DFT results

With transition-state theory on r2SCAN+rVV10, we obtain for the reaction Si-Si + HF → Si-F + H-Si of one molecule with one Si-Si bond in amorphous SiOₓ with x = 1.75 (modelled as Si40O70) (at one 2.32 Å bond picked as typical, with the attacked Si bonded to 3 O and 1 Si, and the leaving Si to 3 O and 1 Si at angles of 104°, 114° and 115° to the bond) (remark: not checked against measurements; the glass is a bond-switching model; other bonds change too; no tunnelling or back reaction) a log₁₀ A (pre-exponential factor A in s⁻¹, with zero-point correction, 25 °C) of 13.6, a log₁₀ of the elementary-step rate constant in s⁻¹ once the molecule has reached the bond, at 400 °C of -0.5, a log10 of the reaction rate per bond in s⁻¹ at 400 °C, in equilibrium with the gas at 1 bar of -3.3, a log₁₀ A (pre-exponential factor A in s⁻¹, with zero-point correction, 400 °C) of 12.7, a log₁₀ of the elementary-step rate constant in s⁻¹ once the molecule has reached the bond, at 900 °C of 4.8 and a log10 of the reaction rate per bond in s⁻¹ at 900 °C, in equilibrium with the gas at 1 bar of 0.6.

Calculations on the reaction Hf* + 4 Cl* + 2 pyridine(g) → Hf vacancy + HfCl4(py)2(g) (py = pyridine) at a top Hf atom (originally bonded to 4 O and 3 Cl) on chlorinated monoclinic HfO<sub>2</sub>(-111) surface at a Cl coverage of 9.2 nm⁻² (1.31 nm² surface cell) with rev-vdW-DF2//r2SCAN+rVV10 (remark: not checked against measurements; includes the strain of a crowded layer; may include a rearrangement of the surface) yield a ΔE<sub>rxn</sub> per atom removed (overall reaction) of -1.11 eV.

Calculations on the aqueous cleavage of the Y-O bond of Y(OH)F(H2O)-OY(OH)2(H2O) (a cluster model of Y2O3) by H2O2 (keeping its O-O bond) (3 further explicit waters, etchant at 1 mol/L, an alternative to the lowest path found, a path on which the metal first binds the new group) with LC-ωPBE-D3(BJ)/SMD//B3LYP-D4 (remark: this method missed its lab check; the metal has fewer neighbors than in many solids, so may react far more easily than its film; the metal may hold too few waters; ωB97M-V's barriers on metals are below measured ones; forms with a further bridge, which can be much lower, were left out) yield a largest free energy barrier at 25 °C measured from the reactants or any preceding minimum of 43.0 kJ mol⁻¹.

With r2SCAN with HSE06 band edges, we obtain for a ruthenium atom occupying a tungsten lattice site in tungsten(VI) oxide in No. 14 (remark: less sure for a partly filled d or f shell; a charge may not be stable; the host's gap is unsure) an ε(2+/+) − E<sub>v</sub> of 1.12 eV, an E<sub>c</sub> − ε(2+/+) of 1.98 eV, an ε(+/0) − E<sub>v</sub> of 1.29 eV and an E<sub>c</sub> − ε(+/0) of 1.82 eV.